Calculated properties

Compound & Method & Remark & Result \\
\hline
MoI3 adsorbed on the Si-terminated Mo5Si3(110) surface & rev-vdW-DF2 & - & ZPE change on adsorption 0.03 eV; net QTAIM charge on the adsorbate -0.56 e; ΔWF on adsorption, 1.01 nm² per adsorbate 0.30 eV; largest harmonic frequency of the adsorbed species 220 cm^-1 \\
Al(N(CH3)2)2F adsorbed on a (110)-oriented, aluminum-terminated Al3Ta substrate & rev-vdW-DF2 & - & ZPE change on adsorption 0.04 eV; ΔWF on adsorption, 1.4 nm² per adsorbate -0.73 eV; largest harmonic frequency of the adsorbed species 3030 cm^-1 \\
SiH2I2 adsorbate on a Si/Ti-terminated (131) slab of C54-type TiSi2 (bulk axes a < b < c) & rev-vdW-DF2 & an adsorbate has partly split; some starts fell apart, so it may be short-lived & ZPE change on adsorption -0.03 eV; net QTAIM charge on the adsorbate -0.89 e; ΔWF on adsorption, 1.11 nm² per adsorbate 0.13 eV; largest harmonic frequency of the adsorbed species 2116 cm^-1 \\
cyclo[CH(SiI3)CHCHCHCH] adsorbed on Si-terminated tetragonal MoSi2(112) & rev-vdW-DF2 & - & ZPE change on adsorption 0.02 eV; net QTAIM charge on the adsorbate -1.07 e; ΔWF on adsorption, 1.24 nm² per adsorbate -0.20 eV; largest harmonic frequency of the adsorbed species 3111 cm^-1 \\
cyclo-CH2CH2CH2CH2CH2CH2_ads at the Rh(211) surface & rev-vdW-DF2 & - & ZPE change on adsorption -0.09 eV; net QTAIM charge on the adsorbate 0.04 e; ΔWF on adsorption, 1.07 nm² per adsorbate -0.63 eV; largest harmonic frequency of the adsorbed species 2971 cm^-1 \\
C2H4 adsorbed on Si-terminated TaSi2(10-12) & rev-vdW-DF2 & - & ZPE change on adsorption 0.04 eV; net QTAIM charge on the adsorbate -1.23 e; ΔWF on adsorption, 1.53 nm² per adsorbate -0.35 eV; largest harmonic frequency of the adsorbed species 2998 cm^-1 \\
adsorbed CH3CH2CH3 species on the N-terminated (10-11) facet of ε-phase TaN & rev-vdW-DF2 & - & ZPE change on adsorption 0.01 eV; net QTAIM charge on the adsorbate -0.04 e; ΔWF on adsorption, 1.12 nm² per adsorbate -0.45 eV; largest harmonic frequency of the adsorbed species 3030 cm^-1 \\
(CH3)3CNH2 on Ni(111) & rev-vdW-DF2 & - & ZPE change on adsorption 0.04 eV; net QTAIM charge on the adsorbate 0.11 e; ΔWF on adsorption, 0.85 nm² per adsorbate -1.43 eV; largest harmonic frequency of the adsorbed species 3330 cm^-1 \\
CH2CNH adsorbed on the Al-terminated RuAl(100) surface & rev-vdW-DF2 & - & ZPE change on adsorption 0.09 eV; net QTAIM charge on the adsorbate -1.64 e; ΔWF on adsorption, 1.07 nm² per adsorbate 0.19 eV; largest harmonic frequency of the adsorbed species 3252 cm^-1 \\
adsorbed Al(CH3)Cl2 on Al/Sc-terminated Al3Sc(111) & rev-vdW-DF2 & - & ZPE change on adsorption 0 eV; net QTAIM charge on the adsorbate -0.86 e; ΔWF on adsorption, 1.16 nm² per adsorbate 0.15 eV; largest harmonic frequency of the adsorbed species 3016 cm^-1 \\
N2 adsorbed on Al-terminated θ-CuAl2(001) & rev-vdW-DF2 & the surface itself rearranges & ZPE change on adsorption 0.04 eV; net QTAIM charge on the adsorbate -2.58 e; ΔWF on adsorption, 1.46 nm² per adsorbate 0.12 eV; largest harmonic frequency of the adsorbed species 899 cm^-1 \\
CH3I adsorbed on W(110) & rev-vdW-DF2 & - & ZPE change on adsorption 0 eV; net QTAIM charge on the adsorbate -0.05 e; ΔWF on adsorption, 1.14 nm² per adsorbate -0.78 eV; largest harmonic frequency of the adsorbed species 3104 cm^-1 \\
cyclo-CH(CH2CH3)CH2CH2CH2CH2CH2_ads at the Ru(10-15) surface & rev-vdW-DF2 & - & ZPE change on adsorption -0.08 eV; net QTAIM charge on the adsorbate 0.00 e; ΔWF on adsorption, 1.35 nm² per adsorbate -0.76 eV; largest harmonic frequency of the adsorbed species 3016 cm^-1 \\
cyclo[C(CH2CH3)CH2CH2CHCHCH] adsorbed on Mo(110) & rev-vdW-DF2 & - & ZPE change on adsorption -0.14 eV; net QTAIM charge on the adsorbate -1.07 e; ΔWF on adsorption, 1.12 nm² per adsorbate -0.92 eV; largest harmonic frequency of the adsorbed species 3049 cm^-1 \\
CH3CH2CH3 on the Si-terminated PtSi(011) surface (axes b < a < c) & rev-vdW-DF2 & - & ZPE change on adsorption 0.01 eV; net QTAIM charge on the adsorbate -0.04 e; ΔWF on adsorption, 1.58 nm² per adsorbate -0.06 eV; largest harmonic frequency of the adsorbed species 2998 cm^-1 \\
Co/Si-terminated CoSi2(110) with adsorbed cyclo-CH(CH2CH3)CH2CH2CH2CH2 & rev-vdW-DF2 & - & ZPE change on adsorption -0.04 eV; net QTAIM charge on the adsorbate -0.04 e; ΔWF on adsorption, 1.21 nm² per adsorbate -0.47 eV; largest harmonic frequency of the adsorbed species 3012 cm^-1 \\
PH3 adsorbed on Ru/Si-terminated CsCl-type RuSi(110) & rev-vdW-DF2 & some starts fell apart, so it may be short-lived & ZPE change on adsorption 0.1 eV; net QTAIM charge on the adsorbate 0.17 e; ΔWF on adsorption, 0.97 nm² per adsorbate -0.67 eV; largest harmonic frequency of the adsorbed species 2339 cm^-1 \\
Al(C2H5)2Cp adsorbed on Al/Co-terminated CoAl(110) & rev-vdW-DF2 & - & ZPE change on adsorption -0.03 eV; net QTAIM charge on the adsorbate -0.65 e; ΔWF on adsorption, 1.6 nm² per adsorbate -0.64 eV; largest harmonic frequency of the adsorbed species 3043 cm^-1 \\
cyclo-CH2CH2CH2CHCH_ads at the Ir(111) surface & rev-vdW-DF2 & - & ZPE change on adsorption -0.01 eV; net QTAIM charge on the adsorbate -0.05 e; ΔWF on adsorption, 1.03 nm² per adsorbate -0.86 eV; largest harmonic frequency of the adsorbed species 2989 cm^-1 \\
adsorbed AlHI2 on Al/Ir-terminated IrAl(110) & rev-vdW-DF2 & a bond is so stretched that an adsorbate may be little more than its pieces; some starts fell apart, so it may be short-lived & ZPE change on adsorption 0.03 eV; net QTAIM charge on the adsorbate 0.47 e; ΔWF on adsorption, 1.02 nm² per adsorbate 0.19 eV; largest harmonic frequency of the adsorbed species 1953 cm^-1 \\
SiCl3CH2CHCH2 adsorbed on Ni-terminated δ-Ni2Si(100) (axes b < a < c) & rev-vdW-DF2 & - & ZPE change on adsorption 0.03 eV; net QTAIM charge on the adsorbate -0.12 e; ΔWF on adsorption, 1.05 nm² per adsorbate -0.45 eV; largest harmonic frequency of the adsorbed species 3116 cm^-1 \\
CH2NH adsorbed on Si-terminated Mo3Si(110) & rev-vdW-DF2 & - & ZPE change on adsorption 0.09 eV; net QTAIM charge on the adsorbate -0.83 e; ΔWF on adsorption, 1.35 nm² per adsorbate -0.22 eV; largest harmonic frequency of the adsorbed species 3319 cm^-1 \\
CH3NCCH2* on ScSi(010) (Sc/Si termination, cell with c < a < b) & rev-vdW-DF2 & - & ZPE change on adsorption 0.02 eV; net QTAIM charge on the adsorbate -1.81 e; ΔWF on adsorption, 1.16 nm² per adsorbate -0.02 eV; largest harmonic frequency of the adsorbed species 3082 cm^-1 \\
Al(N(CH3)2)2Cl adsorbed on a (110)-oriented, aluminum-terminated Al3Ti substrate & rev-vdW-DF2 & - & ZPE change on adsorption 0.05 eV; net QTAIM charge on the adsorbate -1.04 e; ΔWF on adsorption, 1.4 nm² per adsorbate -0.35 eV; largest harmonic frequency of the adsorbed species 3013 cm^-1 \\
HI adsorbed on Co(0001) & rev-vdW-DF2 & - & ZPE change on adsorption 0.02 eV; net QTAIM charge on the adsorbate 0.07 e; ΔWF on adsorption, 0.85 nm² per adsorbate -0.78 eV; largest harmonic frequency of the adsorbed species 1762 cm^-1 \\
AlH2Cl adsorbed on Al-terminated γ-TiAl(110) & rev-vdW-DF2 & a bond is so stretched that an adsorbate may be little more than its pieces & ZPE change on adsorption 0.07 eV; net QTAIM charge on the adsorbate -1.36 e; ΔWF on adsorption, 1.37 nm² per adsorbate 0.37 eV; largest harmonic frequency of the adsorbed species 1344 cm^-1 \\
adsorbed SiH3CH3 on Co/Si-terminated CoSi(100) & rev-vdW-DF2 & - & ZPE change on adsorption -0.01 eV; net QTAIM charge on the adsorbate -0.14 e; ΔWF on adsorption, 1.17 nm² per adsorbate -0.39 eV; largest harmonic frequency of the adsorbed species 3027 cm^-1 \\
Cl* on N/Ti-terminated TiN(100) & rev-vdW-DF2 & - & ZPE change on adsorption 0.03 eV; net QTAIM charge on the adsorbate -0.68 e; ΔWF on adsorption, 1.07 nm² per adsorbate 0.94 eV; largest harmonic frequency of the adsorbed species 255 cm^-1 \\
adsorbed PF3 on Al/Ni-terminated NiAl(110) & rev-vdW-DF2 & - & ZPE change on adsorption 0.05 eV; net QTAIM charge on the adsorbate -0.13 e; ΔWF on adsorption, 0.94 nm² per adsorbate 0.15 eV; largest harmonic frequency of the adsorbed species 808 cm^-1 \\